W3GeSi5 in #42, -2% axial strain in the [001] direction
functional: DFT (PBE)
calculated band gap: 0.00 eV